VTaTe4 (No. 10), 2D sheet, N = 2 layers; PBE+D3(BJ); DOS within ~0.2 eV of E_F 0.534 states/eV per atom; spin polarization P close to the Fermi level 10.82 %; highest spin magnetic moment among all atomic sites 1.270 Bohr magnetons
Ca2GaSn (No. 38); DFT-LDA; DOS within ~0.2 eV of E_F 0.321 states/eV per atom; mean Fermi speed 4.342 10⁵ m/s
LiSc(1 0 0) surface (No. 129), t_film = 6.4 Å; BLYP; DOS within ~0.2 eV of E_F 1.065 states/eV per atom
Pd2Au (Cmcm); DFT (PBEsol); DOS within ~0.2 eV of E_F 1.250 states/eV per atom
LiAl3, (111) film, about 12 Å thick, with Ga for the outermost Al; DFT (PBEsol) (remark: doubtful); DOS within ~0.2 eV of E_F 0.358 states/eV per atom
PtSn4 (No. 68); WC; DOS within ~0.2 eV of E_F 0.330 states/eV per atom
ordered Hf0.5Ti0.5Si(0 1 0) surface (No. 26), t_film = 10.3 Å; DFT (PBE); DOS within ~0.2 eV of E_F 0.705 states/eV per atom
IrCoGeSi(1 0 0) surface (No. 4), t_film = 18.4 Å; DFT (r2SCAN); DOS within ~0.2 eV of E_F 0.511 states/eV per atom
TiNbN2(0 0 1) surface (No. 141), t_film = 4.3 Å; DFT (PBEsol); DOS within ~0.2 eV of E_F 0.633 states/eV per atom
LiZn3(0001) surface (No. 194), t_film = 4.4 Å; DFT (r2SCAN); DOS within ~0.2 eV of E_F 0.394 states/eV per atom
NiCoB2(0 0 1) surface (No. 11), t_film = 16.0 Å; DFT (PBEsol); DOS within ~0.2 eV of E_F 0.484 states/eV per atom
Ti4C3N(11-20) surface (No. 166), t_film = 4.6 Å; DFT (PBE); DOS within ~0.2 eV of E_F 0.506 states/eV per atom
tetragonal CuZr2(1 1 0) surface, t_film = 11.3 Å; DFT-LDA; DOS within ~0.2 eV of E_F 1.016 states/eV per atom
Ta2NbCN2 (Amm2), (010) surface, 13.8 Å film; DFT (r2SCAN); DOS within ~0.2 eV of E_F 0.350 states/eV per atom
W2CoB2(1 0 0) surface (No. 71), t_film = 4.7 Å; DFT (PBE); DOS within ~0.2 eV of E_F 0.808 states/eV per atom
MoRu (P-6m2); rVV10; DOS within ~0.2 eV of E_F 0.895 states/eV per atom; mean Fermi speed 5.116 10⁵ m/s